Computed values

compound  space group  system  functional  remark  result
PdYGeSi  Cmcm, orthorhombic  -  r2SCAN+rVV10  -  D(E) averaged from about 0.2 eV below to about 0.2 eV above E<sub>F</sub> 0.280 states/eV per atom
Sn<sub>2</sub>Ag<sub>5</sub>Cu  Pm, monoclinic  -1% uniaxial strain along [001]  DFT (LDA)  -  D(E) averaged from about 0.2 eV below to about 0.2 eV above E<sub>F</sub> 0.273 states/eV per atom
V<sub>4</sub>N  Pm-3m, cubic  +1% biaxial strain in the (110) plane, other dimensions held  DFT (r2SCAN)  -  D(E) averaged from about 0.2 eV below to about 0.2 eV above E<sub>F</sub> 1.167 states/eV per atom; total energy per atom referenced to zero strain 3.431 meV atom⁻¹; average in-plane stress (tensile positive) 4.395 GPa
α-WB  -  +4.5% uniaxial strain along [100]  DFT (r2SCAN)  -  D(E) averaged from about 0.2 eV below to about 0.2 eV above E<sub>F</sub> 0.296 states/eV per atom; total energy per atom referenced to zero strain 26.06 meV atom⁻¹; σ (uniaxial, tension positive) 17.31 GPa
FeLaSi<sub>3</sub>  I4mm, tetragonal  -4.5% uniaxial strain along [110], other dimensions held  optB88-vdW  -  D(E) averaged from about 0.2 eV below to about 0.2 eV above E<sub>F</sub> 0.449 states/eV per atom
L12 TiCo3  Pm-3m  +1.6% uniaxial strain along [111]  DFT (r2SCAN)  doubtful  D(E) averaged from about 0.2 eV below to about 0.2 eV above E<sub>F</sub> 0.820 states/eV per atom; Fermi velocity averaged over the Fermi surface 2.799 10⁵ m/s; DOS spin polarization near E<sub>F</sub> -92.78 %; largest single-site spin moment (m<sub>max</sub>) 1.298 Bohr magnetons; total energy per atom referenced to zero strain 3.083 meV atom⁻¹; σ (uniaxial, tension positive) 5.293 GPa
GaCoOsZr  F-43m, cubic  -  SCAN  -  D(E) averaged from about 0.2 eV below to about 0.2 eV above E<sub>F</sub> 0.162 states/eV per atom; Fermi velocity averaged over the Fermi surface 1.892 10⁵ m/s
Al<sub>5</sub>Ag<sub>4</sub>Ni  P3m1, trigonal  -3% biaxial strain in the (0001) plane  v2-sregTM  -  D(E) averaged from about 0.2 eV below to about 0.2 eV above E<sub>F</sub> 0.363 states/eV per atom
Ti<sub>2</sub>TaS<sub>2</sub>Se<sub>4</sub>  Cm, monoclinic  -1.5% biaxial strain in the (001) plane, other dimensions held  r2SCAN+rVV10+SOC  -  D(E) averaged from about 0.2 eV below to about 0.2 eV above E<sub>F</sub> 0.396 states/eV per atom
Ru<sub>2</sub>BaSiP  I4mm, tetragonal  -  DFT (LDA)  -  D(E) averaged from about 0.2 eV below to about 0.2 eV above E<sub>F</sub> 0.377 states/eV per atom
InCoMn<sub>2</sub>  F-43m, cubic  -  DFT-PBEsol  doubtful  D(E) averaged from about 0.2 eV below to about 0.2 eV above E<sub>F</sub> 0.553 states/eV per atom; Fermi velocity averaged over the Fermi surface 1.745 10⁵ m/s; DOS spin polarization near E<sub>F</sub> 18.48 %; largest single-site spin moment (m<sub>max</sub>) 3.081 Bohr magnetons; MAE (positive for easy axis) 0.000 meV atom⁻¹; magnetocrystalline anisotropy constant K (K > 0 for an easy axis) 0.000 MJ/m³
NiTaTiSi<sub>5</sub>  P4/mmm, tetragonal  -  DFT-PBEsol  -  D(E) averaged from about 0.2 eV below to about 0.2 eV above E<sub>F</sub> 0.602 states/eV per atom